{"compound": "clean Si(100)-p(2×2) with buckled dimers", "system": "In atom (bonded to 3 C, and to Si of the surface) of intact adsorbed InMe3, surface coverage 0.85 nm⁻²", "method": "r²SCAN ΔSCF on r²SCAN+rVV10 geometries", "remark": "its lab check passed, but had no case like this; its calibration, in a metal, may not carry over; at best metastable, as a reacted form is lower", "core-level In 3d5/2 binding energy (from the vacuum level of the adsorbate-free surface, calibrated to one measured line) [eV]": 447.73}
{"compound": "bare (110) face of InP", "system": "surface In atom (bonded to 3 P, and to N of the adsorbate; 0.1 Å below the adsorbate-free surface's top heavy atom) beside the adsorbed product of the step SiMe3(NMe2) → SiMe3* + NMe2*, surface coverage 0.68 nm⁻²", "method": "r²SCAN ΔSCF on r²SCAN+rVV10 geometries", "remark": "its lab check passed, but had no case like this; its calibration, in a metal, may not carry over; the product may have lower forms", "core-level In 3d5/2 binding energy (from the vacuum level of the adsorbate-free surface, calibrated to one measured line) [eV]": 448.79}
{"compound": "bare a-InGaZnO4 surface", "system": "surface In atom (bonded to 4 O, and to O of the adsorbate; 1.2 Å below the adsorbate-free surface's top heavy atom) beside reacted hexafluoroacetylacetone (enol) (split into C5HF6O2 (on In and Zn) and H (on O)), surface coverage 0.86 nm⁻²", "method": "PBEsol ΔSCF on r²SCAN+rVV10 geometries", "remark": "its lab check passed, but had no case like this; one small patch, and a learned potential made the glass; its calibration, in a metal, may not carry over; other products may be lower", "core-level In 3d5/2 binding energy (from the vacuum level of the adsorbate-free surface, calibrated to one measured line) [eV]": 450.74}
{"compound": "amorphous Al2O3 surface at a coverage of 7.2 OH per nm²", "system": "In atom (bonded to 3 C, and to O of the surface) of intact adsorbed InMe3, surface coverage 0.90 nm⁻²", "method": "r²SCAN ΔSCF on r²SCAN+rVV10 geometries", "remark": "its lab check passed, but had no case like this; one small patch, and a learned potential made the glass; the surface is metastable, as it has a lower form; its calibration, in a metal, may not carry over; at best metastable, as a reacted form is lower; a bond of the surface opens", "core-level In 3d5/2 binding energy (from the vacuum level of the adsorbate-free surface, calibrated to one measured line) [eV]": 448.51}
{"compound": "bixbyite-phase In2O3 (111) surface after fluorination (10.1 × 10¹⁴ F atoms/cm²)", "method": "PBEsol ΔSCF on r²SCAN+rVV10 geometries", "remark": "its lab check passed, but had no case like this; one of several forms of this termination; its calibration, in a metal, may not carry over", "core-level In 3d5/2 binding energy (interior line, about 5 Å deep, from the vacuum level, calibrated to one measured line) [eV]": 450.44}
{"compound": "OH-terminated α-cristobalite SiO2(101) bearing 4.9 single Si–OH groups per square nanometer", "system": "In atom (in C2H6InO3; bonded to 2 C, and to O of the surface) of the adsorbed product of the step O-InMe2* + O3 → O-InMe(CH2-OOOH)* (earlier: InMe3 binds at O-H and loses Me as CH4), surface coverage 0.61 nm⁻²", "method": "r²SCAN ΔSCF on r²SCAN+rVV10 geometries", "remark": "its lab check passed, but had no case like this; its calibration, in a metal, may not carry over; the product may have lower forms", "core-level In 3d5/2 binding energy (from the vacuum level of the adsorbate-free surface, calibrated to one measured line) [eV]": 450.78}
{"compound": "bare Ru(0001)", "system": "In atom (in ClIn; bonded to Cl, and to 3 Ru of the surface) of reacted InCl3 (split into ClIn (on Ru) and 2 × Cl (on Ru)), coverage 0.99 per nm²", "method": "r²SCAN ΔSCF on r²SCAN+rVV10 geometries", "remark": "its lab check passed, but had no case like this; its calibration, in a metal, may not carry over; other products may be lower", "core-level In 3d5/2 binding energy (from the Fermi level, calibrated to one measured line) [eV]": 443.91}
{"compound": "Mo(110)-(2×1) with 0.5 ML of O in threefold hollow sites", "system": "In atom (in CH3In; bonded to C, and to 3 Mo of the surface) of reacted InMe3 (split into CH3In (on Mo) and 2 × CH3 (on Mo)), surface coverage 0.89 nm⁻²", "method": "PBEsol ΔSCF on r²SCAN+rVV10 geometries", "remark": "its lab check passed, but had no case like this; its calibration, in a metal, may not carry over; other products may be lower", "core-level In 3d5/2 binding energy (from the Fermi level, calibrated to one measured line) [eV]": 444.51}